Simulation summary

Within PBEsol on r²SCAN geometries, Al migration by the vacancy mechanism in HfN (Fm-3m) (on N's site, paired with a vacancy of N) (remark: not checked against measurements; activation energies built on it missed their lab check) is found to have a migration barrier in all three dimensions of 2.87 eV and an energy of the highest solute–vacancy exchange transition state above the lowest-energy solute–vacancy pair of 2.87 eV.

Within r²SCAN, a Si-site vacancy in lutetium monosilicide (Cmcm) (remark: this method missed its lab check on diffusion in compounds) is found to have a migration barrier along c of 0.86 eV and an activation enthalpy for diffusion parallel to c, ΔH$_{f}$ + ΔH$_{m}$, at stoichiometry and 300 °C of 2.97 eV.

H migration by the interstitial mechanism in HfO2 (Pca21) (path: the lowest for long-range travel along one line, charge +1) was studied in DD-r²SCAN (remark: not checked against measurements), where its E$_{m}$ equals 0.87 eV.

Au migration by the interstitial mechanism in TaC (Fm-3m) was studied in r²SCAN (remark: not checked against measurements), where its migration barrier in all three dimensions equals 3.38 eV, its formation energy of the highest transition state for Au migration, referenced to bulk Au equals 13.70 eV, its E$_{int}$ − E$_{min}$, with E$_{int}$ for the true interstitial and E$_{min}$ for the lowest-energy form, on a host site equals 1.49 eV and its diffusion barrier between interstitial sites, excluding paths that rest on a host atom's site equals 1.89 eV.

Within r²SCAN, the Si adatom on Si/Ta-terminated CuAl2-type Ta2Si(101) (ideal cut, lowest-energy termination) (remark: this method missed its lab check on pure metals' adatoms; this ideal face wouldn't be stable in equilibrium; the path runs obliquely to this direction) is found to have a migration energy barrier in the [$\bar{1}$$\bar{1}$1] direction of 2.32 eV and a migration energy barrier transverse to [$\bar{1}$$\bar{1}$1] of 2.32 eV.

diffusion of the Co self-interstitial in bulk CoSi2 was studied in RPBE+D4 (remark: the same calculation in r2SCAN missed its lab check; its dispersion energy is unsure), where its migration energy barrier equals 2.76 eV.

the aluminum adatom on the calcium-terminated (001) face of Al$_{4}$Ca in the I4/mmm structure (without reconstruction, thermodynamically most stable termination) was studied in RPBE (remark: the same calculation in r2SCAN missed its lab check on pure metals' adatoms; uses lower magnetic states in which it wasn't relaxed; this ideal face wouldn't be stable in equilibrium), where its activation energy for migration equals 0.41 eV and its Arrhenius activation energy for diffusion (formation + migration), stoichiometric material at 300 °C equals 1.29 eV.

A Si interstitial in ruthenium monosilicide (Pm$\bar{3}$m) was studied in RPBE (remark: the same calculation in r2SCAN missed its lab check on diffusion in compounds; a lower path may exist), where its E$_{m}$ equals 0.26 eV and its E$_{a}$ of diffusion including the defect formation energy, stoichiometric compound at 300 °C equals 5.94 eV.

Ru diffusion via vacancies in molybdenum mononitride (Pnma) (on the Mo site, paired with a V_Mo, axes b < c < a) was studied in RPBE on r²SCAN geometries (remark: not checked against measurements; the perfect host can distort, which makes this less sure; a lower path may be missing; activation energies built on it missed their lab check), where its activation energy for migration in the [010] direction equals 2.66 eV, its upper bound on the migration barrier within the (100) plane equals 2.81 eV, its upper bound on the 3D migration barrier equals 2.89 eV and its energy of the highest solute–vacancy exchange transition state above the lowest-energy solute–vacancy pair equals 2.38 eV.

$\mathrm{V_{Mo}}$-mediated $\mathrm{Mn_{Mo}}$ diffusion in molybdenum (path: the lowest for long-range travel) was studied in r²SCAN, where its E$_{m}$ equals 1.45 eV.

Interstitial Fe diffusion in titanium mononitride (Fm$\bar{3}$m) was studied in optB86b-vdW on r²SCAN geometries (remark: not checked against measurements), where its migration barrier in all three dimensions equals 0.72 eV and its formation energy of the highest transition state for Fe migration, referenced to bulk Fe equals 7.03 eV.

Within r²SCAN, diffusion of the Cu vacancy along the coincidence interface of Al-terminated θ-CuAl2(001) with O-terminated α-quartz SiO2(0001) (surface cell ratio 3:5, misorientation 15°, ε1 = 3.5% and ε2 = -0.4% in SiO$_{2}$) (remark: this method missed its lab check; an idealized interface) is found to have an energy barrier to migration along [010] of 2.04 eV, an energy barrier to migration along [$\bar{1}$00] of 2.04 eV, a migration barrier along the easiest direction, referenced to bulk of 1.21 eV and a migration barrier in the easiest direction minus the bulk's, plus the segregation energy of 0.22 eV.

The vacancy in copper (Fm$\bar{3}$m) (enlarged supercell, N = 256 sites) was studied in PBEsol (remark: the same calculation in r2SCAN missed its lab check on diffusion in compounds, but not in pure metals), where its E$_{m}$ equals 0.82 eV.

Interstitial Zn diffusion in cubic diamond (carbon) (path: the lowest for long-range travel, charge +2) was studied in r²SCAN, where its E$_{m}$ equals 0.66 eV.

Al_Os–V_Os defect complex in intermetallic Os$_{2}$Al$_{3}$ (I4/mmm) was studied in r²SCAN (remark: this method missed its lab check on diffusion in compounds; uses lower magnetic states in which it wasn't relaxed), where its basal-plane migration energy equals 2.28 eV, its basal-plane diffusion activation energy Q, E$_{f}$ + E$_{m}$, stoichiometric composition at 300 °C equals 5.15 eV and its basal-plane migration barrier relative to the lowest metastable state on the path equals 2.06 eV.

diffusion of the Si vacancy along the coincidence interface of tetragonal WSi2(110) with Si-terminated 3C-SiC(111) (surface cell ratio 4:9, misorientation 0.2°, ε1 = -1.7% and ε2 = -2.5% in SiC) was studied in RPBE (remark: the same calculation in r2SCAN missed its lab check; an idealized interface), where its energy barrier to migration along [$\bar{1}$11] equals 0.61 eV, its migration energy in the plane, orthogonal to [$\bar{1}$11] equals 0.61 eV, its migration barrier along the easiest direction, referenced to bulk equals -0.01 eV and its migration barrier in the easiest direction minus the bulk's, plus the segregation energy equals -0.11 eV.

Within PBEsol, an adsorbed Al atom on fcc-Al(100) (unreconstructed surface, larger 175-site supercell) (remark: the same calculation in r2SCAN missed its lab check) is found to have an activation energy for migration of 0.40 eV.

Fe migration by the vacancy mechanism in Al3Sc (Pm-3m) (on Al's site, paired with a vacancy of Al) was studied in RPBE on r²SCAN geometries (remark: not checked against measurements; activation energies built on it missed their lab check), where its migration barrier in all three dimensions equals 1.38 eV and its energy of the highest solute–vacancy exchange transition state above the lowest-energy solute–vacancy pair equals 1.38 eV.

An Al interstitial in intermetallic Al$_{3}$Ni (Pnma) was studied in RPBE (remark: the same calculation in r2SCAN missed its lab check on diffusion in compounds; its lowest form is Al on Ni's site plus Ni interstitial), where its migration barrier along c equals 0.65 eV, its activation enthalpy for diffusion parallel to c, ΔH$_{f}$ + ΔH$_{m}$, at stoichiometry and 300 °C equals 2.49 eV and its activation energy for c-axis migration, measured from the lowest-lying metastable configuration on the path equals 0.28 eV.

Within PBEsol, P migration by the vacancy mechanism in 4H-SiC (P63mc) (path: the lowest for long-range travel within one plane, on Si's site, paired with a vacancy of Si, charge -2) (remark: not checked against measurements) is found to have an E$_{m}$ of 3.00 eV.

Within r²SCAN, Ta diffusion via vacancies in nickel monoaluminide (Pm$\bar{3}$m) (substitutional on the Al site, paired with V_Al) (remark: not checked against measurements; an upper bound; activation energies built on it missed their lab check) is found to have a migration barrier in all three dimensions of 2.14 eV and an energy of the highest solute–vacancy exchange transition state above the lowest-energy solute–vacancy pair of 2.08 eV.

Cu migration by the vacancy mechanism in Ta4N3 (I4/mmm) (an ordered alloy, on Ta's site, paired with a vacancy of Ta) was studied in HSE06 on r²SCAN geometries (remark: not checked against measurements; a hybrid on so coarse a k-mesh is unreliable in a metal; activation energies built on it missed their lab check), where its migration energy in the (001) plane equals 4.68 eV.

Interstitial Mo diffusion in titanium diboride (P6/mmm) was studied in HSE06 on r²SCAN geometries (remark: not checked against measurements; a hybrid on so coarse a k-mesh is unreliable in a metal), where its migration energy in the (001) plane equals 0.86 eV.

Within r²SCAN, the Zr atom adsorbed on the Al/Zr-terminated (100) surface of L1_2 Al$_{3}$Zr (without reconstruction, thermodynamically most stable termination) (remark: this method missed its lab check on pure metals' adatoms; may include the magnetism of the slab's underside; no saddle was resolved above the path's highest minimum; the saddle point is unconfirmed; uses lower magnetic states in which it wasn't relaxed) is found to have an activation energy for migration of 0.48 eV and an Arrhenius activation energy for diffusion (formation + migration), stoichiometric material at 300 °C of 3.39 eV.

Within PBEsol, a single Si vacancy on TaSi$_{2}$(11$\bar{2}$0) (C40 phase, Si/Ta termination) (without reconstruction, thermodynamically most stable termination) (remark: the same calculation in r2SCAN missed its lab check on pure metals' adatoms; its lowest form is Si vacancy plus Si on Ta's site plus Ta on Si's site; this ideal face wouldn't be stable in equilibrium) is found to have a migration energy barrier in the [001] direction of 1.94 eV, a diffusion activation energy parallel to [001], including the defect formation energy, for the stoichiometric crystal at 300 °C of 3.34 eV, a barrier height for diffusion in the [001] direction (lowest metastable state on the path taken as zero) of 1.77 eV, a migration energy barrier transverse to [001] of 1.48 eV, an Arrhenius activation energy for diffusion (formation + migration) at right angles to [001], stoichiometric material at 300 °C of 2.89 eV and a migration barrier across [001] relative to the lowest metastable state on the path of 1.32 eV.

Within RPBE, Co_Si–V_Si defect complex in cobalt monosilicide (P2$_{1}$3) (remark: the same calculation in r2SCAN missed its lab check on diffusion in compounds; uses lower magnetic states in which it wasn't relaxed) is found to have an E$_{m}$ of 1.00 eV and an E$_{a}$ of diffusion including the defect formation energy, stoichiometric compound at 300 °C of 3.56 eV.

Within RPBE, the Al atom adsorbed on the Al-terminated (001) surface of AuAl (space group P21/m) (ideal surface cut, minimum-energy termination, setting with β = 92°) (remark: the same calculation in r2SCAN missed its lab check on pure metals' adatoms; its lowest form is Al on Au's site plus Au adatom; this ideal face wouldn't be stable in equilibrium) is found to have a migration energy barrier in the [010] direction of 0.31 eV, an E$_{TS}$ − E(unreconstructed defect) for migration along [010] of 0.22 eV, a migration energy barrier transverse to [010] of 0.63 eV and an E$_{TS}$ − E(unreconstructed defect) for migration across [010] of 0.54 eV.

Within PBEsol on r²SCAN geometries, Cu migration by the interstitial mechanism in Ta2AlC (P63/mmc) (remark: not checked against measurements) is found to have a migration energy in the (001) plane of 0.88 eV, an upper bound on the 3D migration barrier of 8.08 eV and a formation energy of the highest transition state for Cu migration, referenced to bulk Cu of 1.57 eV.

diffusion of the Mo self-interstitial along the (114)[1-10] symmetric tilt grain boundary in C11b MoSi2 was studied in r²SCAN (remark: not checked against measurements; a path might leave an antisite behind), where its energy barrier to migration along [1$\bar{1}$0] equals 2.38 eV.

Within RPBE, the Al vacancy on Au-terminated fluorite AuAl2(100) (ideal cut, lowest-energy termination) (remark: the same calculation in r2SCAN missed its lab check on pure metals' adatoms; its lowest form is 2 × Al vacancy plus Al adatom; a lower form of the defect may exist; this ideal face wouldn't be stable in equilibrium) is found to have an activation energy for migration of 0.59 eV, an Arrhenius activation energy for diffusion (formation + migration), stoichiometric material at 300 °C of 0.87 eV, a migration barrier counted from the lowest metastable state on its path of 0.31 eV and a saddle-point energy relative to the unreconstructed defect of 0.25 eV.

Ru diffusion via vacancies in dimolybdenum carbide (Pbcn) (substituting for Mo, with an Mo vacancy partner, cell setting a < c < b) was studied in HSE06 on r²SCAN geometries (remark: not checked against measurements; a lower path may be missing; a hybrid on so coarse a k-mesh is unreliable in a metal; activation energies built on it missed their lab check), where its activation energy for migration in the [001] direction equals 2.73 eV and its energy of the highest solute–vacancy exchange transition state above the lowest-energy solute–vacancy pair equals 2.73 eV.

Within RPBE, an adsorbed Rh atom on fcc-Rh(110) (unreconstructed surface, larger 160-site supercell) (remark: the same calculation in r2SCAN missed its lab check) is found to have a migration energy barrier in the [$\bar{1}$10] direction of 0.50 eV and a migration energy barrier transverse to [$\bar{1}$10] of 0.78 eV.